4H-carborundum [P63mc, No. 186], Ga-for-C substitution, polytype 4H, C h-site, defect charge +1, spin 2S = 2 by HSE06 (partly with r²SCAN force constants) + T-matrix (remark: not checked against measurements; the defect's scattering is probably a little low; a weak resonance can come from the cell's size; leaves out scattering by the defect's spin or reorientation; from a small supercell, whose images affect the defect strongly) → frequency of resonant phonon scattering 4.1 THz
diamond (carbon), Au on a lattice site, q = -1, 2 unpaired spins by r²SCAN + T-matrix (remark: not checked against measurements; leaves out scattering by the defect's spin or reorientation; rough, as its spin state depends on the k-points) → frequency of resonant phonon scattering 3.2 THz